Ta in place of one Ti atom 0.2 Å below the TiN(100) surface
functional: RPBE on rescaled rev-vdW-DF2 geometries
remark: the same calculation in rev-vdW-DF2 missed its lab check on pure metals
substitution energy of Ta for Ti relative to bulk Ta and bulk Ti: 1.23 eV

zinc-blende aluminium phosphide (F$\bar{4}$3m, #216), $\mathrm{H_{i}}$ defect, charge -1
functional: HSE06
d_H–Al (2 nearest Al): 1.95 Å
interatomic distance r(H–Al) to the 3rd through 4th closest Al atoms: 2.40 Å
distance between H and its nearest P neighbour: 2.71 Å
2nd to 5th shortest H–P interatomic distance: 2.80 Å
6th shortest H–P interatomic distance: 2.92 Å

Na+Y co-substituted rocksalt ZnO (cation-site fractions: 4.17% Na, 4.17% Y), stress-free, one quasi-random Zn44Na2Y2O48 cell
functional: HSE06 on r2SCAN+rVV10 geometries
remark: the same calculation in r2SCAN+rVV10 missed its lab check
energy difference from the wurtzite phase, E − E$_{wurtzite}$: 210.3 meV per formula unit

amorphous 2:3:1 indium-gallium-zinc oxide, Ga atom (bonded to 4 O; 3.59 Å from the defect) at interstitial H (charge +1; as a hydroxyl; nearest metals Ga at 2.6 Å, In at 2.7 Å, In at 2.7 Å, Zn at 3.2 Å and Ga at 3.2 Å)
functional: LAK on r2SCAN geometries
remark: such values missed their lab check; a learned potential made the glass; includes a lasting rearrangement of the glass
⁷¹Ga quadrupolar coupling constant C_Q: 11.3 MHz

tetragonal zirconium orthosilicate (I4$_{1}$/amd, #141), $\mathrm{Al_{Si}}$ defect, charge 0, spin 1/2, about Cs symmetry, nucleus: O with 1 Al at 1.82 Å and 2 Zr at 2.22 to 2.36 Å, with the most spin
functional: r2SCAN on HSE06 geometries
remark: a lower, rearranged state exists; in a test radical the isotropic part was over 25% off the all-electron value
¹⁷O isotropic hyperfine coupling constant: -81.4 MHz
axial component of the ¹⁷O hyperfine tensor, (A∥ − A$_{iso}$)/2: -104 MHz

a single Ir adatom on Pt(111)
functional: transition-state theory on r2SCAN+rVV10
remark: this method missed its lab check on barriers
hop frequency per pathway in the easiest direction at 25 °C: 1.5e+06 s⁻¹
hop frequency per pathway in the easiest direction at 100 °C: 2.7e+07 s⁻¹
hop frequency per pathway in the easiest direction at 250 °C: 7.7e+08 s⁻¹
hop frequency per pathway in the easiest direction at 400 °C: 4.9e+09 s⁻¹

H$_{2}$O* + I* → HI* + OH* step on the (110) surface of CoSi$_{2}$ with mixed Co/Si termination
functional: r2SCAN+rVV10//rev-vdW-DF2
remark: the same calculation in rev-vdW-DF2 missed its lab check
E$_{TS}$ − E$_{IS}$, with the reactants adsorbed separately as the initial state: 0.76 eV

hydroxylated m-HfO$_{2}$($\bar{1}$11) with 2.3 terminal OH, 2.3 bridging OH and 2.3 H$_{2}$O per nm², reaction O-H* + BCl3 → O-BCl2* + HCl (first ligand exchange), 1.31 nm² cell
functional: transition-state theory on rev-vdW-DF2//r2SCAN+rVV10
remark: r2SCAN+rVV10 missed its lab check on barriers; a lower path may exist; other bonds change too
decadic logarithm of the unimolecular rate constant (s⁻¹) for reaction of the adsorbed complex at 100 °C: -1.2
decadic logarithm of the unimolecular rate constant (s⁻¹) for reaction of the adsorbed complex at 200 °C: 1.9
decadic logarithm of the unimolecular rate constant (s⁻¹) for reaction of the adsorbed complex at 300 °C: 4.0
decadic logarithm of the unimolecular rate constant (s⁻¹) for reaction of the adsorbed complex at 400 °C: 5.4

the reaction Rh(C2H4)2(acac)* → Rh(C2H4)2* + acac* on Rh(111) precovered with 7.6 CO per nm², 1.57 nm² cell, acac: acetylacetonate
functional: RPBE//rev-vdW-DF2
remark: the barrier may be far too high, as the path may not begin at the reactant's lowest pose; DFT didn't follow the whole path
transition-state energy referenced to the vapor-phase reactant: 3.55 eV
transition-state energy relative to that on the clean surface, both referenced to the gas phase: 2.70 eV

interstitial Hf in amorphous Ti$_{35}$Al$_{15}$N$_{50}$, relaxed from the largest voids, mean over sites
functional: PBEsol on r2SCAN geometries
remark: not checked against measurements; a learned potential made the glass; an estimate, as the glass settled further at some sites
solution energy relative to bulk Hf: -1.58 eV

Si$_{2}$Cl$_{6}$* → SiCl$_{2}$SiCl$_{3}$* + Cl* on δ-Ni$_{2}$Si(100) (axes b < a < c), Ni termination, 22.9 Ni per nm² precoverage, 1.05 nm² cell
functional: harmonic transition-state theory on RPBE//rev-vdW-DF2
remark: the saddle is mainly another motion than the bond's breaking; may be too fast, as any rise to the separated fragments isn't counted; the reactant is unbound in this method, so this means little
log₁₀ of the forward rate constant k$_{f}$ (s⁻¹) at 200 °C: 11.2
log₁₀ of the forward rate constant k$_{f}$ (s⁻¹) at 300 °C: 11.4
log₁₀ of the forward rate constant k$_{f}$ (s⁻¹) at 400 °C: 11.5

aqueous oxidation of the Ge-Ge bond of Ge(OGeH3)2(GeH3)-GeH3 (a cluster model of germanium under its native oxide) by H2O2, 3 further explicit waters, etchant at 1 mol/L, an alternative to the lowest path found, multistep oxidation
functional: r2SCAN-D4/SMD//B3LYP-D4
remark: this method missed its lab check; ωB97M-V's barriers for Ge and SiGe are far above those from measured etch rates
activation free energy at 25 °C (largest rise from the reactants or any earlier minimum): 85.8 kJ mol⁻¹

sinoite (disilicon dinitride oxide), $\mathrm{Cu_{Si}}$ defect, net spin 2 μB at charge -1 and 1 μB at charge -2
functional: HISS
mass-weighted atomic displacement between the relaxed -1 and -2 charge states: 1.17 amu^½ Å
largest single-atom relaxation between charge states -1 and -2: 0.10 Å

bare, unpassivated (101) surface of the anatase polymorph of TiO$_{2}$, surface Ti atom (bonded to 5 O, and to F of the adsorbate; 0.9 Å below the adsorbate-free surface's top heavy atom; one of 2 alike) beside reacted hexafluorobutadiene (rearranged), coverage 0.86 per nm²
functional: r2SCAN+rVV10
remark: other products may be lower
minimum Ti–O bond length: 1.78 Å
maximum Ti–O bond length: 2.02 Å
Ti–F bond length to the adsorbate: 2.55 Å

O vacancy decorated with 2 H atoms near the amorphous HfO$_{2}$/amorphous InGaZnO$_{4}$ interface, 2.0 Å into the amorphous InGaZnO4 from interface 2
functional: r2SCAN
remark: one site in one model; the passivant doesn't stay bonded at the defect; this method missed its lab check
length of the O-H bond, charge +4: 0.978 Å
ν̃_harm(O-H), charge state +4: 3476 1/cm
anharmonic O–H stretch-mode frequency at charge state +4: 3224 1/cm
harmonic O–D stretching frequency, charge state +4: 2531 1/cm
anharmonic O-D stretching frequency, charge state +4: 2398 1/cm

the aqueous oxidation of the Ge-Ge bond of GeH(OH)2-GeH3 (a cluster model of germanium) by H2SO5, 3 further explicit waters, etchant at 1 mol/L, its parts already together, an alternative to the lowest path found, multistep oxidation
functional: ωB97M-V/C-PCM//B3LYP-D4
remark: this method missed its lab check; probably too high, as this functional overestimates saddles with a long O-O bond; ωB97M-V's barriers for Ge and SiGe are far above those from measured etch rates
activation free energy at 25 °C (largest rise from the reactants or any earlier minimum): 108.2 kJ mol⁻¹

In-Zn-O in the amorphous phase (In:Zn at. ratio 5:1), O atom (bonded to 3 In at 2.09 to 2.13 Å) (the lower in coupling of 2 such), defect-free, quenched sample 6
functional: LAK on r2SCAN geometries
remark: such values missed their lab check; a learned potential made the glass
C_Q(¹⁷O): 3.27 MHz

gas-phase TiF$_{4}$ + In(CH$_{3}$)$_{3}$ ligand-exchange product complex before dissociation into Ti(CH$_{3}$)F$_{3}$ and In(CH$_{3}$)$_{2}$F, singlet
functional: ωB97X-D3(BJ)
Ti-F bond length (bond that breaks during the reaction): 1.99 Å
Ti–F Mayer BO (bond cleaved in the reaction): 0.48
In-C bond length (bond that breaks during the reaction): 4.21 Å
In–C Mayer BO (bond cleaved in the reaction): 0.00
Ti–C distance (bond formed in the reaction): 2.04 Å
Mayer bond order (MBO) of the Ti–C bond created during the reaction: 1.18

diamond cubic silicon (Fd$\bar{3}$m, #227), $\mathrm{Pt_{Si}}$–$\mathrm{H_{i}}$ pair, in its lowest form at each charge
functional: HSE06
relaxation volume (charge state +1, electron reservoir at the VBM): 0.9 Å3
trace of the relaxation volume tensor for q = +1, E$_{F}$ at the CBM: -1.9 Å3
biaxial strain coefficient of the defect formation energy ((001) plane, tensile positive), lowest value over all orientations, charge state +1, Fermi energy at the valence-band edge: -89 meV/%
biaxial strain coefficient of the defect formation energy ((001) plane, tensile positive), highest value over all orientations, charge state +1, Fermi energy at the valence-band edge: 34 meV/%
strain derivative of the defect formation energy for uniaxial stress along [110] (tensile strain positive), charge state +1, E$_{F}$ at the VBM, minimum over defect orientations: -115 meV/%
max. dE_f/dε over orientations (uniaxial stress ∥ [110], tensile ε > 0, q = +1, E$_{F}$ = E$_{VBM}$): 32 meV/%

hydrogen-passivated Si$_{0.5}$Ge$_{0.5}$(100)-2×1 surface with a single H bonded to every dimer atom, etch step (*Si)Ge(OH)3 + H2O(g) → *SiH + Ge(OH)4(g) (H2O breaking the last Ge-Si back bond; once the site has reacted with 2 H2O), at the Ge that starts bonded to O at 1.78, O at 1.79, O at 1.80 and Si at 2.39 Å, whose 2.39 Å bond breaks, 1.22 nm² cell
functional: HSE06-D3(BJ)//r2SCAN+rVV10
remark: not checked against measurements; may include the relief of strain in an etched pit; one random arrangement of the alloy
ΔE (separated reactants → separated products): 0.17 eV
energy of the adsorbed products relative to the separated reactants: -0.37 eV
desorption energy E$_{des}$ of the volatile product: 0.55 eV

amorphous 5:1:3 indium-gallium-zinc oxide, O atom (of those within 4 Å) whose 1s level changes most at an O vacancy holding one H (charge -1; with two electrons trapped on metals)
functional: r2SCAN
remark: such values missed their lab check; a learned potential made the glass; most sites may ionize in a larger cell; most sites are probably less stable than at charge +1
site-averaged magnitude of C_Q for ¹⁷O (18 sites): 3.60 MHz
minimum magnitude of the ¹⁷O quadrupolar coupling constant C_Q over 18 sites: 1.87 MHz
largest absolute ¹⁷O NQCC (C_Q) of 18 oxygen sites: 6.35 MHz
spread (1 s.d.) in the absolute value of the nuclear quadrupole coupling constant C_Q of ¹⁷O among 18 sites: 1.24 MHz
unsigned ¹⁷O QCC (C_Q), avg. of the 4 O(2 In, 2 Zn) sites: 3.01 MHz
average of abs(C_Q) for oxygen-17 over the 3 sites where it is bound to 1 In, 1 Ga and 1 Zn: 5.00 MHz

BN (F-43m), Mg on B's site, charge +1, spin 1, about C3v symmetry, nucleus: N with 4 B at 1.55 to 1.57 Å, 2.37 Å from the atom with the most spin, mean of 6 alike
functional: PBEsol on HSE06 geometries
remark: probably depends on the cell's size
a$_{iso}$(¹⁴N): 1.07 MHz
dipolar hyperfine coupling T of ¹⁴N (A∥ = A$_{iso}$ + 2T): 1.30 MHz
e²Qq/h (¹⁴N): 0.21 MHz
Voronoi spin population of the atom: 0.046 electrons

amorphous InGaZnO$_{4}$ quenched at 270 K/ps, metal atom (of those within 4 Å) whose 1s level changes most at an O vacancy (charge +2)
functional: HSE06 on r2SCAN geometries
remark: such values missed their lab check, which had only other elements; a learned potential made the glass; some sites aren't minima in HSE06; some sites include a lasting rearrangement of the glass
average magnitude of C_Q = e²qQ/h for ¹¹⁵In over 14 sites where the species is In: 307 MHz
smallest absolute ¹¹⁵In quadrupole coupling constant C_Q among 14 sites where the atom is In: 137 MHz
¹¹⁵In quadrupole coupling e²qQ/h (C_Q), largest magnitude among 14 sites occupied by In: 535 MHz
1σ width of the distribution of indium-115 quadrupolar coupling (C_Q) magnitudes over 14 In sites: 107 MHz
¹¹⁵In C_Q magnitude (mean of the 8 sites with 5 O neighbors): 287 MHz

Al(CH$_{3}$)$_{2}$Cl* dissociation to Al(CH$_{3}$)Cl* and CH$_{3}$* on the Al-terminated RuAl(100) surface at a precoverage of 13.0 F nm⁻², 1.07 nm² cell
functional: harmonic transition-state theory on optB88-vdW//rev-vdW-DF2
remark: the same calculation in rev-vdW-DF2 missed its lab check on clean surfaces' barriers; the surface itself rearranges; the layer rearranges into a higher form than its reference, and a lower one may exist; an adsorbed state may be short-lived; the barrier may be too high, as the path starts above the reactants' lowest state; may be too fast, as any rise to the separated fragments isn't counted
log₁₀ of the forward rate constant k$_{f}$ (s⁻¹) at 200 °C: 2.7
log₁₀ of the forward rate constant k$_{f}$ (s⁻¹) at 300 °C: 4.3
log₁₀ of the forward rate constant k$_{f}$ (s⁻¹) at 400 °C: 5.4